Simulation summary

amorphous In-Ga-Zn oxide (In:Ga:Zn = 1:3:6), In atom (with a share of the trapped electrons; neighbours O at 2.21, 2.24, 2.36 and 2.37 Å; nearest metal In at 3.07 Å; 2.1 Å from the defect) at an O vacancy holding one H (charge -1; as H on metal; the missing O was bonded to 3 In and 1 Zn; nearest metals In at 2.1 Å, Zn at 2.3 Å, In at 2.4 Å, In at 2.4 Å and In at 3.1 Å) by r2SCAN (remark: such values missed their lab check, which had only other elements; a learned potential made the glass; it may ionize in a larger cell; metals trap two of the electrons, and in HSE06 such forms are almost never as stable as charge +1) → ¹¹⁵In nuclear quadrupole coupling constant (C_Q) -193 MHz, electric field gradient asymmetry parameter 0.53
amorphous In-Ga-Zn oxide (In:Ga:Zn = 3:2:1), In atom (bonded to 6 O; 3.71 Å from the defect) at an O vacancy holding one H (charge -1; as H on metal; the missing O was bonded to 2 In and 2 Ga; nearest metals Ga at 1.6 Å, Ga at 1.7 Å, In at 2.5 Å, In at 2.9 Å and In at 3.5 Å) by r2SCAN (remark: such values missed their lab check, which had only other elements; a learned potential made the glass; metals trap two of the electrons, and in HSE06 such forms are almost never as stable as charge +1; includes a lasting rearrangement of the glass; the sign means little, as η is near 1) → ¹¹⁵In nuclear quadrupole coupling constant (C_Q) -275 MHz, electric field gradient asymmetry parameter 0.92
amorphous In-Zn mixed oxide with a molar In-to-Zn ratio of 5:1, In atom (bonded to 5 O; to 6 O without the defect; 3.43 Å from the defect) at an O vacancy (charge +2; the missing O was bonded to 4 In; nearest metals In at 2.3 Å, In at 2.7 Å, In at 2.7 Å, In at 2.8 Å and In at 3.4 Å) by LAK on r2SCAN geometries (remark: such values missed their lab check, which had only other elements; a learned potential made the glass; the sign means little, as η is near 1) → ¹¹⁵In nuclear quadrupole coupling constant (C_Q) 253 MHz
amorphous In-Zn oxide (In:Zn = 1:1), In atom (bonded to 4 O; 3.73 Å from the defect) at interstitial H (charge -1; as H on metal; nearest metals In at 1.8 Å, In at 2.7 Å, Zn at 2.9 Å, In at 2.9 Å and Zn at 3.5 Å) by r2SCAN (remark: such values missed their lab check, which had only other elements; a learned potential made the glass; the structure isn't a minimum in HSE06; usually not the lowest form at this charge) → ¹¹⁵In nuclear quadrupole coupling constant (C_Q) 310 MHz, electric field gradient asymmetry parameter 0.38
a-In–Ga–Zn–O with cation ratio In:Ga:Zn = 3:1:1, In atom (bonded to 5 O and 1 H; to 6 O without the defect; 2.17 Å from the defect) at an O vacancy holding one H (charge +1; as H on metal; the missing O was bonded to 2 In, 1 Ga and 1 Zn; nearest metals Ga at 1.7 Å, In at 2.2 Å, In at 2.3 Å, Zn at 2.7 Å and Ga at 3.2 Å) by HSE06 on r2SCAN geometries (remark: such values missed their lab check, which had only other elements; a learned potential made the glass; includes a lasting rearrangement of the glass) → ¹¹⁵In nuclear quadrupole coupling constant (C_Q) 245 MHz
a-In–Ga–Zn–O with cation ratio In:Ga:Zn = 10:1:1, In atom (bonded to 6 O; 3.06 Å from the defect) at interstitial H (charge -1; as H on metal; nearest metals In at 1.8 Å, In at 2.6 Å, In at 2.9 Å, In at 3.0 Å and In at 3.1 Å) by LAK on r2SCAN geometries (remark: such values missed their lab check, which had only other elements; a learned potential made the glass; the structure isn't a minimum in HSE06; usually not the lowest form at this charge) → ¹¹⁵In nuclear quadrupole coupling constant (C_Q) 356 MHz
amorphous In-Zn mixed oxide with a molar In-to-Zn ratio of 2:1, In atom (neighbours O at 2.06, 2.07, 2.18 and 2.23 Å; H at 1.83 Å; nearest metal Zn at 3.22 Å; 1.83 Å from the defect) at an O vacancy holding one H (charge -1; as H on metal; the missing O was bonded to 3 In; nearest metals In at 1.8 Å, In at 2.0 Å, In at 3.0 Å, In at 3.5 Å and Zn at 3.5 Å) by LAK on r2SCAN geometries (remark: such values missed their lab check, which had only other elements; a learned potential made the glass; it may ionize in a larger cell; metals trap two of the electrons, and in HSE06 such forms are almost never as stable as charge +1; includes a lasting rearrangement of the glass) → ¹¹⁵In nuclear quadrupole coupling constant (C_Q) -168 MHz, electric field gradient asymmetry parameter 0.36
a-In–Ga–Zn–O with cation ratio In:Ga:Zn = 2:3:1, In atom (bonded to 4 O and 1 H; to 5 O without the defect; 1.90 Å from the defect) at interstitial H (charge -1; as H on metal; nearest metals Ga at 1.6 Å, In at 1.9 Å, Ga at 2.9 Å, In at 3.3 Å and Ga at 3.4 Å) by LAK on r2SCAN geometries (remark: such values missed their lab check, which had only other elements; a learned potential made the glass; usually not the lowest form at this charge; includes a lasting rearrangement of the glass) → ¹¹⁵In nuclear quadrupole coupling constant (C_Q) 319 MHz
amorphous In-Zn mixed oxide with a molar In-to-Zn ratio of 1:2, In atom (bonded to 6 O; 3.70 Å from the defect) at an O vacancy holding two H (charge +2; as one H on metal and a hydroxyl; the missing O was bonded to 1 In and 3 Zn; nearest metals Zn at 1.7 Å, In at 1.9 Å, Zn at 2.2 Å, Zn at 2.7 Å and In at 3.3 Å) by r2SCAN (remark: such values missed their lab check, which had only other elements; a learned potential made the glass; the sign means little, as η is near 1) → ¹¹⁵In nuclear quadrupole coupling constant (C_Q) -101 MHz, electric field gradient asymmetry parameter 0.90
a-In–Ga–Zn–O with cation ratio In:Ga:Zn = 4:1:1, In atom (bonded to 5 O at 2.07 to 2.26 Å), pristine, quenched model 7 by r2SCAN with semicore states (remark: such values missed their lab check, which had only other elements; a learned potential made the glass) → ¹¹⁵In nuclear quadrupole coupling constant (C_Q) -158 MHz
amorphous In-Zn mixed oxide with a molar In-to-Zn ratio of 1:5, In atom (bonded to 5 O at 2.07 to 2.26 Å), pristine, quenched model 6 by LAK on r2SCAN geometries (remark: such values missed their lab check, which had only other elements; a learned potential made the glass) → ¹¹⁵In nuclear quadrupole coupling constant (C_Q) -154 MHz
a-In–Ga–Zn–O with cation ratio In:Ga:Zn = 2:1:2, In atom (bonded to 4 O; 3.52 Å from the defect) at interstitial H (charge -1; as a hydroxyl; nearest metals Zn at 2.6 Å, Zn at 2.7 Å, In at 2.7 Å, Ga at 3.0 Å and Zn at 3.2 Å) by LAK on r2SCAN geometries (remark: such values missed their lab check, which had only other elements; a learned potential made the glass; it may ionize in a larger cell; metals trap two of the electrons, and in HSE06 such forms are almost never as stable as charge +1; includes a lasting rearrangement of the glass) → ¹¹⁵In nuclear quadrupole coupling constant (C_Q) -325 MHz
InGaZnO₄ with an amorphous structure, In atom (bonded to 6 O; 3.87 Å from the defect) at an O vacancy holding one H (charge -1; as H on metal; the missing O was bonded to 2 In and 1 Zn; nearest metals In at 1.8 Å, In at 1.9 Å, Zn at 2.2 Å, Ga at 2.8 Å and Ga at 3.0 Å) by LAK on r2SCAN geometries (remark: such values missed their lab check, which had only other elements; a learned potential made the glass; the structure isn't a minimum in HSE06; it may ionize in a larger cell; metals trap two of the electrons, and in HSE06 such forms are almost never as stable as charge +1) → ¹¹⁵In nuclear quadrupole coupling constant (C_Q) 320 MHz
a-In–Ga–Zn–O with cation ratio In:Ga:Zn = 1:1:4, In atom (bonded to 6 O at 2.10 to 2.46 Å), pristine, quenched model 5 by r2SCAN with semicore states (remark: such values missed their lab check, which had only other elements; a learned potential made the glass) → ¹¹⁵In nuclear quadrupole coupling constant (C_Q) 222 MHz
a-In–Ga–Zn–O with cation ratio In:Ga:Zn = 2:1:3, In atom (bonded to 6 O at 2.09 to 2.39 Å), pristine, quenched model 3 by LAK on r2SCAN geometries (remark: such values missed their lab check, which had only other elements; a learned potential made the glass) → ¹¹⁵In nuclear quadrupole coupling constant (C_Q) -198 MHz
amorphous In-Ga mixed oxide with a molar In-to-Ga ratio of 1:1, In atom (bonded to 6 O at 2.05 to 2.49 Å), pristine, quenched model 5 by LAK on r2SCAN geometries (remark: such values missed their lab check, which had only other elements; a learned potential made the glass; the sign means little, as η is near 1) → ¹¹⁵In nuclear quadrupole coupling constant (C_Q) 136 MHz